First-principles data

r²SCAN predicts that an O atom (bonded to 3 In and 1 Zn; 2.93 Å from the defect) at interstitial H (charge -1; as a hydroxyl; nearest metals Zn at 2.6 Å, Ga at 2.7 Å, In at 2.7 Å, Zn at 2.8 Å and Ga at 2.8 Å) in InGaZnO₄ in the amorphous phase (remark: not checked against measurements; a learned potential made the glass; metals trap two of the electrons, and in HSE06 such forms are almost never as stable as charge +1; without the cell's charged background, about 0.2 eV higher per unit of positive charge; with the core hole its sign may differ) has an O 1s binding energy shift in the initial-state approximation, relative to the O mean in the pristine film of 0.14 eV and an initial-state O 1s core-level binding energy shift relative to the same atom in the defect-free structure of 0.06 eV.